DFT results

When a neutral P-site vacancy in CuAu-ordered GaAs<sub>0.5</sub>P<sub>0.5</sub> (P-rich) is calculated with r2SCAN, the formation energy is 3.95 eV.
We ran r2SCAN on a neutral Sr-site vacancy in Sr<sub>2</sub>Sc<sub>2</sub>B<sub>4</sub>O<sub>11</sub> (P-1, no. 2) (Sr-rich) and found that its formation energy is 10.31 eV.